Calculated properties

TlCuSe (P4/nmm) by r2SCAN => mass density 8.27 g/cm3, E_compound − E_competing phases 28 meV atom⁻¹, atomisation energy per atom 3.13 eV atom⁻¹
trigonal Hf3TiN2Cl4 (P3m1) by r²SCAN+rVV10 => mass density 7.46 g/cm3, E_compound − E_competing phases 58 meV atom⁻¹, atomisation energy per atom 5.88 eV atom⁻¹, density of states at the Fermi energy 0.25 per eV per atom